First-principles data

rev-vdW-DF2 gives the reaction Ru(C6H6)(chd)* → Ru(C6H6)* + chd* on Ru(10-15) precovered with 11.8 H per nm² (1.69 nm² cell, chd: 1,3-cyclohexadiene) (remark: DFT didn't follow the whole path) a d(Ru–C) at the transition state for the bond being cleaved of 2.75 angstrom, an imaginary frequency of the transition state (magnitude, rigid slab) of 44 1/cm, a net Bader charge of the adsorbate at the transition state of -0.41 e and a ΔZPE‡ (forward) of -0.03 eV.